{"compound": "Si", "system": "substitutional N dopant next to C in an interstitial position, spin-polarized, total moment 0 μB at charge state +1 and 1 μB at charge state 0", "method": "DD-r2SCAN", "mass-weighted displacement ΔQ between the charge states (+1/0) [amu^½ Å]": 1.75, "largest displacement of an atom between the charge states (+1/0) [Å]": 0.31}
{"compound": "GaN", "system": "Al replacing Ga next to Li replacing Ga, spin-polarized, total moment 2 μB at charge state 0 and 1 μB at charge state -1", "method": "HSE06", "mass-weighted displacement ΔQ between the charge states (0/-1) [amu^½ Å]": 1.73, "largest displacement of an atom between the charge states (0/-1) [Å]": 0.16}
{"compound": "4H-SiC", "system": "Sc replacing Si next to the Si vacancy, both defects at cubic (k) sites of the Si sublattice, net magnetic moment 1 μB when the charge is 0 and 2 μB when it is -1", "method": "r2SCAN", "remark": "the same atoms are lower as another defect; the spin is unsure; may be a broken-symmetry spin state", "mass-weighted displacement ΔQ between the charge states (0/-1) [amu^½ Å]": 0.97, "largest displacement of an atom between the charge states (0/-1) [Å]": 0.18}